DFT results

Hf2TiSi3O12 in P2 was studied in r2SCAN0 (remark: doubtful: it includes the strain energy of another functional's geometry), where its enthalpy of mixing ΔH$_{mix}$ from the P2 end members TiSiO$_4$ and HfSiO$_4$ equals -13.22 meV/atom.